DFT results

crystal; space group; system; functional; lowest optical phonon at the zone centre (negative if imaginary) [cm⁻¹]
PbSe; -; 2D sheet; optB88-vdW; 128.4
MoW; #67; at 3 GPa; vdW-DF-cx; 107.4
Nb3TaS8; #10; -; SevenNet-l3i5 (machine-learned potential); 37.13
Zn2SSe; P3m1; at 2 GPa; Stillinger-Weber (force field); 58.71
Sn2CGe; #156; -; MACE-MPA-0 (machine-learned potential); 34.61
GaSe; -; 2D sheet, +0.5% uniaxial strain along a shortest lattice vector; LDA; 54.22
In2AgLiS4; #82; -; PBEsol; 51.71
TaP; P-6m2; -; PET-MAD-S 1.6 (machine-learned potential); 344.5